First-principles data

- Mo1 Se2 Te2 W1 (P-6m2, No. 187), ε_[11-20] = +2%, uniaxial: LDA volume 21.9 Å³/atom
- C3 Ta1 V1 W1 (P3m1, No. 156): r²SCAN density of states at the Fermi level 0.461 states/eV per atom
- Al1 O6 Sr2 Ta1 (P4/mmm, No. 123), (110)-plane biaxial strain: +1.5%: r²SCAN (remark: doubtful) hole mass (harmonic mean over directions) 1.281 m_e
- WMoN2 (P-3m1): r²SCAN (remark: doubtful: the cells may differ in a second way, such as a distortion that only some of them made, so their differences needn't come from the stated change) volume 10.0 Å³/atom